First-principles data

Crystal	Symmetry	System	Functional	Remark	E_form [eV]
SnSi5C2Ge4	P3m1	neutral vacant Ge site (site 3 of 4), 36-atom supercell, elemental reference states	GGA-PBEsol	-	1.66
InCa4Sb	P4/mmm	neutral antisite Sb on the Ca sublattice, 24-atom supercell, elemental reference states	GGA-PBEsol	-	0.39
Ga2Ba3Si2	Immm	neutral vacant Si site, 35-atom supercell, elemental reference states	PET-OMat-S (machine-learned potential)	-	1.52
Sc2SeS	P63/mmc	neutral S vacancy, 32-atom cell, from the pure elements	r²SCAN	-	4.98
BiPd2Ba5	Fmmm	neutral Pd self-interstitial, 32-atom supercell, elemental reference states	BLYP	doubtful: it includes the strain energy of another functional's geometry	-0.01
PtIr5Sc6	Cmmm	neutral antisite Sc on the Ir sublattice (site 3 of 3), 36-atom supercell, elemental reference states	GGA-PBEsol	-	2.25
Mo2WTaN4	C2	neutral C interstitial, 24-atom supercell, elemental reference states	MS1	doubtful: it includes the strain energy of another functional's geometry	3.60
Sn2ScLa9	P4/mmm	neutral La self-interstitial, 24-atom supercell, elemental reference states	PET-MAD-S 1.6 (machine-learned potential)	-	0.71